Computed values

compound; case; functional; hydrogen adsorption energy calculated with the r²SCAN functional [eV]; sulfur adsorption energy calculated with the r²SCAN functional [eV]; r2SCAN adsorption energy of H relative to that of S [eV]
gamma-brass Cu9Ga4(110) surface; slab: large; r2SCAN; -0.47; -1.68; 1.21